PBEsol predicts that tetragonal Mo$_{4}$Nb [I4/m] has an atomic volume of 16 Å3/atom.